Computed values

[r2SCAN+rVV10] α-cristobalite SiO2(101) with 4.9 single silanols per nm², etch step (*O)3Si(NH2) + HCl(g) → (*O)2SiCl(NH2) + *OH (HCl breaking the Si-O back bond), 1.63 nm² cell (remark: charges from the smooth valence density): net Bader charge on the Si atom involved in the reaction at the transition state = 3.12 e, net Bader charge on the O atom involved in the reaction at the transition state = -1.50 e, net Bader charge on the Cl atom involved in the reaction at the transition state = -0.74 e, net Bader charge on the H atom involved in the reaction at the transition state = 0.69 e